Computed values

formula, space group, case, theory, result
YAgAs, P6_3/mmc, -, MACE-MPA-0 (machine-learned potential), formation energy from the elements -0.68 eV atom⁻¹
Cu3C, R-3c, -, r2SCAN meta-GGA, V/N 11.1 Å³/atom
MgIrP, P-6m2, -, r2SCAN meta-GGA, V/N 16.7 Å³/atom
PdIn, Pm-3m, uniaxial strain ε = +1.5% along [111], r2SCAN meta-GGA, V/N 17.5 Å³/atom
Ti6Ge2Si, P-62m, -, DFT (PBEsol), theoretical density 5.416 g/cm³; ⟨dNN⟩ 2.578 Å; unit-cell parameter a 6.852 Å; unit-cell parameter c 3.473 Å; mean distance between the Ti site and its first-shell neighbors 2.847 Å
ZrTi2InC, P4/mmm, -, DFT (PBEsol), resistivity–mean free path product in the basal plane 17.67 10⁻¹⁶ Ω m²; ρ0 × λ (∥ c) 13.93 10⁻¹⁶ Ω m²; ν (Hill average) 0.256; longitudinal sound velocity vl (polycrystalline) 6.477 km s⁻¹; polycrystalline shear wave velocity 3.709 km s⁻¹; Debye temperature from elastic constants 485.9 K
Ti3Fe3Ir3InGa2, Imm2, -, MACE-MPA-0 (machine-learned potential), Voigt–Reuss–Hill shear modulus 71.83 GPa; VRH-averaged elastic modulus E 189.7 GPa; maximum phonon frequency at Γ (simulation cell) 238.1 cm-1; energy relative to the composition-weighted average of TiFeIrGa and TiFeIrIn in their F-43m forms 10.47 meV per atom; ν (Hill average) 0.320; longitudinal sound velocity vl (polycrystalline) 4.940 km s⁻¹
WGeSi, P-62m, -, DFT (PBEsol), formation energy from the elements 0.26 eV atom⁻¹